First-principles data

r2SCAN run on L12 Pt3Sn (Pm-3m), Ca substituting for Sn, 1 in 8 finished: energy of substitution = -1.1 eV